compound & space group & functional & result \\
\hline
BeFeSi & I4mm, No. 107 & HSE06 & computed minimum direct band gap 2.09 eV \\
alpha-AlCuCl$_{4}$ & - & derived from HSE06, and from the study of self-trapping (r2SCAN+rVV10, with the carrier's self-interaction removed) & computed band gap minus the self-trapped hole level depth 4.05 eV \\
LiCa2IBr2ClF & P21/m & r2SCAN+rVV10 & K$_{0}$ 25 GPa \\
K2HfTe3 & C2/m & r2SCAN+rVV10 & net magnetic moment μ 0.00 Bohr magnetons per atom \\